r2SCAN run on Ba2HfO6Ti (Fm-3m, cubic) (remark: doubtful: the cells may differ in a second way, such as a distortion that only some of them made, so their differences needn't come from the stated change) finished: total energy with respect to the Pmm2-ordered phase = -3.508 meV atom⁻¹
r2SCAN run on ScInN2 (P4/mmm) (remark: doubtful: it includes the strain energy of another functional's geometry) finished: total energy with respect to the Pmm2-ordered phase = 20.35 meV atom⁻¹
PBEsol run on Pb2SSe (Fd-3m, cubic) (remark: doubtful: it includes the strain energy of another functional's geometry) finished: total energy with respect to the Pmm2-ordered phase = -10.18 meV atom⁻¹
HSEsol run on double perovskite Ba2O6ScTa (Fm-3m, cubic), P4/mmm order with 100% unlike pairs (remark: doubtful: it includes the strain energy of another functional's geometry) finished: total energy with respect to the Pmm2-ordered phase = -65.30 meV atom⁻¹
r²SCAN+rVV10 run on Pb4SSeTe2 (Pmmm, orthorhombic) (remark: doubtful: it includes the strain energy of another functional's geometry) finished: total energy with respect to the Pmm2-ordered phase = 33.84 meV atom⁻¹
revTPSS run on O6Pb2TiZr (Amm2, orthorhombic) (remark: doubtful: it includes the strain energy of another functional's geometry) finished: total energy with respect to the Pmm2-ordered phase = 5.295 meV atom⁻¹
SevenNet-l3i5 (machine-learned potential) run on Ga3AlSb4 (Pc) finished: total energy with respect to the Pmm2-ordered phase = -0.058 meV atom⁻¹
optB88-vdW run on AsGaInSb (Pm, monoclinic) (remark: doubtful: it includes the strain energy of another functional's geometry) finished: total energy with respect to the Pmm2-ordered phase = 4.278 meV atom⁻¹
PBE+D3(BJ) run on Mo2S3Se (Pmn21, orthorhombic) finished: total energy with respect to the Pmm2-ordered phase = -2.593 meV atom⁻¹
PBEsol run on InAl3P2As2 (I212121) finished: total energy with respect to the Pmm2-ordered phase = -4.493 meV atom⁻¹
SCAN run on AgAlCd2Te4 (Amm2, orthorhombic) (remark: doubtful: it includes the strain energy of another functional's geometry) finished: total energy with respect to the Pmm2-ordered phase = -15.32 meV atom⁻¹
GFN1-xTB (tight binding) run on InGaAl2P3As (Amm2), Amm2 order with 100% unlike pairs finished: total energy with respect to the Pmm2-ordered phase = 1.190 meV atom⁻¹
PET-OMat-S (machine-learned potential) run on AlAsGa3P2Sb (Pm, monoclinic) finished: total energy with respect to the Pmm2-ordered phase = -12.63 meV atom⁻¹
r2SCAN run on CNNb2 (Pmmm, orthorhombic), P4/mmm order (remark: doubtful: it includes the strain energy of another functional's geometry) finished: total energy with respect to the Pmm2-ordered phase = 21.63 meV atom⁻¹
SevenNet-l3i5 (machine-learned potential) run on GeO8Sn3 (Pmmm, orthorhombic) finished: total energy with respect to the Pmm2-ordered phase = 12.50 meV atom⁻¹
PET-OMAD-S (machine-learned potential) run on Sc2InGaN4 (Fmmm) finished: total energy with respect to the Pmm2-ordered phase = 7.754 meV atom⁻¹
r2SCAN run on WMoO6 (Cmcm), Cmcm order with 100% unlike pairs (remark: doubtful: it includes the strain energy of another functional's geometry) finished: total energy with respect to the Pmm2-ordered phase = 2.211 meV atom⁻¹
PET-OMat-S (machine-learned potential) run on AlInN4Sc2 (Pmmm, orthorhombic) finished: total energy with respect to the Pmm2-ordered phase = -7.551 meV atom⁻¹
PBE run on Nb3Sb4Ta (Cm, monoclinic) finished: total energy with respect to the Pmm2-ordered phase = -0.150 meV atom⁻¹
SevenNet-l3i5 (machine-learned potential) run on MgHg2ZnSe4 (P-4m2) finished: total energy with respect to the Pmm2-ordered phase = 6.418 meV atom⁻¹
PET-OMAD-S (machine-learned potential) run on GaInPSb (Pm, monoclinic) finished: total energy with respect to the Pmm2-ordered phase = 9.307 meV atom⁻¹
rSCAN run on TaNbN2 (Fdd2) (remark: doubtful: it includes the strain energy of another functional's geometry) finished: total energy with respect to the Pmm2-ordered phase = 0.596 meV atom⁻¹
PBEsol run on Al2GaInN4 (Pm, monoclinic) finished: total energy with respect to the Pmm2-ordered phase = 1.353 meV atom⁻¹
GFN1-xTB (tight binding) run on As3Ga4P (Pc, monoclinic) finished: total energy with respect to the Pmm2-ordered phase = -0.256 meV atom⁻¹
PBE+D4 run on Al3AsIn3P3Sb2 (Aem2, orthorhombic) (remark: doubtful: it includes the strain energy of another functional's geometry) finished: total energy with respect to the Pmm2-ordered phase = -11.19 meV atom⁻¹
r2SCAN run on AsIn4P2Sb (P-4m2, tetragonal) finished: total energy with respect to the Pmm2-ordered phase = 2.301 meV atom⁻¹
MS2 run on O6Pb2SnZr (Amm2, orthorhombic) (remark: doubtful: it includes the strain energy of another functional's geometry) finished: total energy with respect to the Pmm2-ordered phase = -8.262 meV atom⁻¹
PBE run on AsIn2Sb (P-4m2, tetragonal), P-4m2 order with 67% unlike pairs finished: total energy with respect to the Pmm2-ordered phase = 2.245 meV atom⁻¹
PET-OMAD-S (machine-learned potential) run on HfO6Sr2Ti (P4/mmm, tetragonal) (remark: doubtful: the cells may differ in a second way, such as a distortion that only some of them made, so their differences needn't come from the stated change) finished: total energy with respect to the Pmm2-ordered phase = 0.850 meV atom⁻¹
r2SCAN run on Pb2HfSnO6 (I4mm) (remark: doubtful: it includes the strain energy of another functional's geometry) finished: total energy with respect to the Pmm2-ordered phase = -10.25 meV atom⁻¹
rSCAN run on BaO6SrTi2 (P4/mmm, tetragonal) (remark: doubtful: it includes the strain energy of another functional's geometry) finished: total energy with respect to the Pmm2-ordered phase = 4.147 meV atom⁻¹
PBE run on Ga4AsSb3 (Fmm2) finished: total energy with respect to the Pmm2-ordered phase = -2.505 meV atom⁻¹